When an extra C atom at an interstitial site in a stack of amorphous HfO2 between TiN(001) electrodes (at interface 1, within the outer electrode plane, coverage 8.6×10¹³ cm⁻²) is calculated with LAK (remark: one site in one model; only its sign was checked against measurements), the Δφbn (positive if EWF rises) is 0.17 eV.